Calculations on orthorhombic Zr$_2$PdSi$_2$ (#71) (6 GPa) with DFT (PBEsol) yield an average DOS within approximately ±0.2 eV of the Fermi level of 0.604 states/eV per atom.
With SCAN, we obtain for CoBa2SeO6 (Fm-3m) an average DOS within approximately ±0.2 eV of the Fermi level of 0.497 states/eV per atom, a spin polarisation in the vicinity of the Fermi level of -98.26 % and a largest atomic spin magnetic moment of 2.507 μ_B.
Calculations on cubic SrAlBr$_6$ (#225) with r2SCAN-L yield an average DOS within approximately ±0.2 eV of the Fermi level of 1.185 states/eV per atom.
With AM05, we obtain for tetragonal FePd$_5$ (#123) an average DOS within approximately ±0.2 eV of the Fermi level of 1.320 states/eV per atom, a spin polarisation in the vicinity of the Fermi level of -19.43 % and a largest atomic spin magnetic moment of 3.011 μ_B.
With SCAN, we obtain for Ti6Ge2Pt (P-62m) an average DOS within approximately ±0.2 eV of the Fermi level of 0.917 states/eV per atom.
With LDA+SOC, we obtain for CdI2-type ZrTe$_2$ an average DOS within approximately ±0.2 eV of the Fermi level of 0.341 states/eV per atom and a mean carrier speed at the Fermi energy of 4.419 10⁵ m/s.
Calculations on orthorhombic Co$_6$PdNi (#25) with r2SCAN meta-GGA yield an average DOS within approximately ±0.2 eV of the Fermi level of 0.798 states/eV per atom, a spin polarisation in the vicinity of the Fermi level of -65.99 % and a largest atomic spin magnetic moment of 1.907 μ_B.
Calculations on cubic MnAu$_2$Ga (#225) (at the lattice parameters of MnRh$_2$Ga) with OFR2 yield an average DOS within approximately ±0.2 eV of the Fermi level of 0.317 states/eV per atom, a mean carrier speed at the Fermi energy of 9.016 10⁵ m/s, a spin polarisation in the vicinity of the Fermi level of -11.84 % and a largest atomic spin magnetic moment of 3.549 μ_B.
Calculations on cubic W$_3$Ir (#223) with DFT (PBEsol) yield an average DOS within approximately ±0.2 eV of the Fermi level of 1.002 states/eV per atom, a Voigt–Reuss–Hill shear modulus of 144.2 GPa, a Hill Young's modulus E$_H$ of 379.3 GPa, a C$_{11}$ of 653.3 GPa, a C$_{12}$ of 184.9 GPa and a C$_{44}$ of 103.2 GPa.
Calculations on tetragonal Y$_2$BiO$_2$ (#139) (+3.6% [100] uniaxial strain, lateral dimensions fixed) with DFT (PBEsol) yield an average DOS within approximately ±0.2 eV of the Fermi level of 0.128 states/eV per atom and a uniaxial stress (tension positive) of 4.494 GPa.
Calculations on LiCoN (Pmn21) (+4.5% biaxial strain in the (010) plane) with mBEEF yield an average DOS within approximately ±0.2 eV of the Fermi level of 0.535 states/eV per atom, a strain energy E$_s$ of 27.10 meV atom⁻¹ and an average in-plane stress (tensile positive) of 9.285 GPa.
With mBEEF, we obtain for rhombohedral Ge$_3$Pb$_6$C (#160) an average DOS within approximately ±0.2 eV of the Fermi level of 0.234 states/eV per atom.
Calculations on tetragonal LuAg$_4$ (#87) with WC+SOC yield an average DOS within approximately ±0.2 eV of the Fermi level of 0.324 states/eV per atom.
Calculations on V4WRu (P4/mmm) with AM05 yield an average DOS within approximately ±0.2 eV of the Fermi level of 0.596 states/eV per atom.
With mBEEF, we obtain for orthorhombic Ir$_7$Ag (#42) an average DOS within approximately ±0.2 eV of the Fermi level of 1.060 states/eV per atom.
Calculations on monoclinic Ge$_2$Sn$_3$C$_3$ (#6) (uniaxially strained by +0.75% along [100]) with HSE06 hybrid DFT yield an average DOS within approximately ±0.2 eV of the Fermi level of 0.022 states/eV per atom.
Calculations on tetragonal HfMn$_2$Zn$_3$ (#123) (at the lattice parameters of HfTi$_2$Zn$_3$) with r2SCAN meta-GGA yield an average DOS within approximately ±0.2 eV of the Fermi level of 0.567 states/eV per atom, a spin polarisation in the vicinity of the Fermi level of -20.05 %, a Voigt–Reuss–Hill shear modulus of 39.62 GPa, a Hill Young's modulus E$_H$ of 102.4 GPa, a C$_{11}$ of 102.9 GPa and a C$_{12}$ of 79.67 GPa.
Calculations on TiMo2S6 (Cm) (+2% biaxial strain in the (100) plane, other dimensions held) with rev-vdW-DF2 yield an average DOS within approximately ±0.2 eV of the Fermi level of 0.450 states/eV per atom, a strain energy E$_s$ of 7.384 meV atom⁻¹ and an average in-plane stress (tensile positive) of 3.348 GPa.
Calculations on monoclinic VPtS$_3$Se (#6) with rev-vdW-DF2 yield an average DOS within approximately ±0.2 eV of the Fermi level of 0.328 states/eV per atom, a spin polarisation in the vicinity of the Fermi level of 59.38 % and a largest atomic spin magnetic moment of 0.991 μ_B.
With rev-vdW-DF2, we obtain for HfPt2Se5Te (P3m1) (-0.75% biaxial strain in the (0001) plane) an average DOS within approximately ±0.2 eV of the Fermi level of 0.134 states/eV per atom.
With BLYP, we obtain for trigonal Pt$_2$Si$_3$ (#164) an average DOS within approximately ±0.2 eV of the Fermi level of 0.485 states/eV per atom.
With DFT-LDA, we obtain for monoclinic SrZn$_2$Sn$_2$ (#11) an average DOS within approximately ±0.2 eV of the Fermi level of 0.197 states/eV per atom.
Calculations on hexagonal Ta$_2$RuC (#194) (15 GPa) with HSE06 hybrid DFT yield an average DOS within approximately ±0.2 eV of the Fermi level of 0.444 states/eV per atom.
Calculations on tetragonal RuPt$_2$Ni$_2$Ga$_5$ (#99) (4 GPa) with MVS yield an average DOS within approximately ±0.2 eV of the Fermi level of 0.355 states/eV per atom.